Simulation summary

When Sb_Si^{0} in Ni9SiSb2 (P4/mmm) (48-atom cell, from the pure elements) is calculated with DFT (PBEsol), the formation energy is 1.5 eV.
We ran HSE06 hybrid DFT on a neutral Ga-on-P antisite (next to 2 B) in InGaBP3 (Imm2) (30-atom cell, from the pure elements) (remark: doubtful: it includes the strain energy of another functional's geometry) and found that its formation energy is 0.8 eV.
We ran DFT (PBEsol) on V_Fe^{0} in Fe3GaGe2 (P6/mmm) (36-atom cell, from the pure elements) and found that its formation energy is 1.4 eV.
When a neutral Al-on-Ni antisite (next to 6 Al and 4 Ni) in CaNi5Al7 (Imm2) (26-atom cell, from the pure elements) is calculated with HSE06 hybrid DFT (remark: doubtful: it includes the strain energy of another functional's geometry), the formation energy is -0.3 eV.
We ran r2SCAN+SOC on In_Au^{0} (site 4 of 4) in Au9CuIn2 (P4/mmm) (24-atom cell, from the pure elements) (remark: doubtful: it includes the strain energy of another functional's geometry) and found that its formation energy is 0.0 eV.
We ran TM on a neutral Mn vacancy in MnPdP (P4/nmm) (24-atom cell, from the pure elements) (remark: doubtful: it includes the strain energy of another functional's geometry) and found that its formation energy is 1.9 eV.
We ran HSE06 hybrid DFT on a neutral Si-on-Ge antisite (site 2 of 2) in Sn5Ge2Si5 (P3m1) (36-atom cell, from the pure elements) (remark: doubtful: it includes the strain energy of another functional's geometry) and found that its formation energy is 0.1 eV.
We ran r2SCAN meta-GGA on a neutral Sn vacancy (next to 2 Si and 2 Sn) in Sn4GeSi3 (Amm2) (32-atom cell, from the pure elements) and found that its formation energy is 2.7 eV.
We ran r2SCAN meta-GGA on V_Sn^{0} in La2Ga2Sn (P4/mbm) (30-atom cell, from the pure elements) and found that its formation energy is 2.4 eV.
We ran DFT-LDA on O_i^{0} in VNi2Zn (P4/mmm) (32-atom cell, from the pure elements) (remark: doubtful: it includes the strain energy of another functional's geometry) and found that its formation energy is -1.1 eV.
We ran r2SCAN meta-GGA on C_i^{0} in Mg3Ni2Ga (Fd-3m) (24-atom cell, from the pure elements) and found that its formation energy is 2.3 eV.
We ran r2SCAN+D3(BJ) on a neutral N vacancy in Y6Al2N (Fm-3m) (36-atom cell, from the pure elements) and found that its formation energy is 4.5 eV.